[r²SCAN+rVV10] substrate-free ZrO2 film 5 cation layers thick, cut parallel to the (010) plane of the monoclinic P21/c crystal, bare (remark: not checked against measurements; the k-mesh can miss a band edge): mean electron affinity χ of the two faces, referenced to the bulk conduction band minimum = 3.92 eV
[r²SCAN+rVV10] a free-standing (101) film of 8 cation layers cut from polar orthorhombic (Pca21) Hf0.5Zr0.5O2, polar axis c, Hf and Zr in alternate planes, with 3 × (O replaced by NH) on each face per 37 Å² cell (remark: not checked against measurements; it may have no barrier to the lower form; sensitive to the arrangement of H; only metastable; the k-mesh can miss a band edge): Eea relative to the bulk conduction-band edge (positively polarised face) = 0.43 eV, electron affinity E_vac − EC (bulk EC, surface with negative bound polarization charge) = 2.20 eV